[HSE] gallium mononitride, Ca substitutional on Ga, charge 0, spin 1/2, about Cs symmetry, nucleus: Ga with 4 N at 1.93 to 1.96 Å, 1.96 Å from the atom with the most spin, mean of 2 alike: quadrupole coupling eQVzz/h of ⁶⁹Ga = 21.5 MHz, field-gradient asymmetry η = 0.29, net spin on the atom (in its Voronoi cell) = -0.008 electrons, net s spin on the atom (in its PAW sphere) = -0.006 electrons, net p spin on the atom (in its PAW sphere) = -0.012 electrons, net d spin on the atom (in its PAW sphere) = 0.008 electrons